First-principles data

Sc3WO7 in C2221 was studied in r²SCAN+U, where its crystallographic density D_x equals 5.69 g cm⁻³ and its formation energy with respect to competing phases equals 76 meV/atom.
Gd4Al4O11 in Pm was studied in r²SCAN+rVV10, where its crystallographic density D_x equals 7.42 g cm⁻³, its formation energy with respect to competing phases equals 75 meV/atom and its crystal binding energy relative to isolated atoms equals 6.82 eV per atom.